Computed values

With DFT-r2SCAN, we obtain for the (111) surface plane of Cr3B2 [Cmmm, no. 65] a surface energy of 2.63 J/m².
With r²SCAN+U ΔSCF, scaled to measurement, we obtain for BaGeO3 [P212121] an estimated energy of Ce³⁺'s lowest 4f-5d absorption of 3.76 eV.
Calculations on Ba23Sr6CuO30 [P1] with PBE0 yield a calculated band gap of 3.40 eV.
With DFT-r2SCAN, we obtain for ScMg17Ge9 [I-4m2, no. 119] a shear modulus of 40 GPa and a Young's modulus of 96 GPa.
Calculations on the (130) surface plane of HfTa3Si2 [Cmmm, no. 65] with DFT-r2SCAN yield a surface energy of 2.65 J/m².
Calculations on the (331) surface plane of Co2Pt6B [Fm-3m, no. 225] with DFT-r2SCAN yield a surface energy of 1.82 J/m².
Calculations on NaLi2Sr8Cu2Si4Cl5 [R-3m] with r²SCAN+rVV10 yield a mean surface energy of the equilibrium shape of 0.62 J/m², a share of the equilibrium shape on its main form of face of 40 %, a flatness of the equilibrium shape of 1.81, an elongation of the equilibrium shape of 1, a sphericity of the equilibrium shape of 0.88 and a formation energy of a 5 nm particle of -1.130 eV per atom.
Calculations on LiP3H2 [Pc, no. 7] with DFT-r2SCAN yield an energy of formation of -0.22 eV per atom.
Calculations on Bi6MgO4(PO4)4 [P-1, no. 2] with DFT-HSE06 yield a calculated band gap of 4.81 eV.
Calculations on V2O5 [C2/m, no. 12] with DFT-r2SCAN yield a shear modulus of 35 GPa and a Young's modulus of 88 GPa.
With HSE06+D3, we obtain for MgSnS2 [R-3m, no. 166] an energy of formation of -0.99 eV per atom.
With r²SCAN+U+rVV10, we obtain for AgFe(CO3)(SeO3) [R3, no. 146] a density of 4.98 g/cm³ and an energy above competing phases of 37 meV/atom.
With DFT-r2SCAN, we obtain for HfOsIrIn [F-43m, no. 216] a volume of 16.8 Å³ per atom.
With DFT-r2SCAN, we obtain for ZrWTeO8 [C2] a bulk modulus of 82 GPa.
With PBE0, we obtain for Sr2Si3O8 [P21/c, no. 14] a calculated band gap of 6.89 eV.
With DFT-r2SCAN, we obtain for Ti3Ta5Ir8Cu3Si8 [Amm2, no. 38] a net moment of 0.00 μB per atom.
Calculations on Pa2Sc6C7 [Fm-3m] with DFT-r2SCAN yield a bulk modulus of 149 GPa.
With r²SCAN+U, we obtain for NiMn4O5 [I4/m] a volume of 10.6 Å³ per atom.
With DFT-HSE06, we obtain for Sm2Zr2O7 [Fd-3m] (remark: 4f levels left out) a calculated least direct gap of 4.88 eV and a calculated band gap with spin-orbit coupling of 4.82 eV.
Calculations on the He_i defect in Hf3CN2 [Immm, no. 71] with DFT-r2SCAN yield a binding energy of one added He atom of -4.26 eV, a volume that one added He atom takes up of 5.7 Å³ and a change of the cell's net moment with one He atom added of 0.00 μB.
With DFT-r2SCAN, we obtain for MgAl2O4 spinel a density of 3.59 g/cm³, an energy above competing phases of -41 meV/atom and a cohesive energy of 6.15 eV/atom. In the lab, it shows a density of 3.58 g/cm³ (293 K) and a cohesive energy of 6.101 eV per atom.
With DFT-r2SCAN, we obtain for the (201) surface of Y2Hf2N3 [C2/m] a work function of 3.24 eV.
With r²SCAN+rVV10, we obtain for the (10-14) surface of RbAcS2 [R-3m] a surface energy of 0.48 J/m².
With r²SCAN+rVV10, we obtain for LuAg6ScSb4S12 [R3, no. 146] a volume of 25.3 Å³ per atom.
With DFT-r2SCAN, we obtain for SrSiN2 [I-42d, no. 122] a density of 4.54 g/cm³, an energy above competing phases of 58 meV/atom and a cohesive energy of 5.34 eV/atom.
With DFT-r2SCAN, we obtain for the (110) surface of Na3VO4 [I-42m] a surface energy of 0.53 J/m².
With r²SCAN+D4, we obtain for HfSiTe [P4/nmm, no. 129] a shear modulus of 39 GPa and a Young's modulus of 93 GPa.
With DFT-r2SCAN, we obtain for ThCo2Si2 [I4/mmm, no. 139] a volume of 15.7 Å³ per atom.
With r²SCAN+rVV10, we obtain for Sr4PdSe3 [Cmcm, no. 63] a volume of 29.7 Å³ per atom.
Calculations on Sr20TiO21 [P-3, no. 147] with DFT-r2SCAN yield a density of 5.03 g/cm³, an energy above competing phases of 52 meV/atom and a cohesive energy of 5.31 eV/atom.
With DFT-r2SCAN, we obtain for KMg2V4Si8O24 [P2/m, no. 10] a bulk modulus of 67 GPa.
With DFT-r2SCAN, we obtain for NaLi3F4 [Pm-3m] an energy of formation of -3.04 eV per atom.